According to r2SCAN meta-GGA, Ti15SbS32 (R-3m) has an average volume per atom of 20.0 A^3/atom.
According to r2SCAN+rVV10, bismuth zirconium niobium oxide (BiZr2NbO8) (P-1) has an average volume per atom of 12.5 A^3/atom.